1. Ge2 In1 S5 Sb1, free-standing 2D crystal: r2SCAN meta-GGA mean electron mass 0.29 electron masses
2. Al1 As2 In2 P1 in P3m1, at a pressure of 3 GPa: DFT (PBEsol) mean electron mass 0.06 electron masses
3. In3Ga5Se8, sheet, +2% biaxial strain in its plane: DFT (PBE) mean electron mass 0.16 electron masses
4. ZrO2 in P21/c, on the lattice of TiO2: SCAN (remark: doubtful) mean electron mass 0.95 electron masses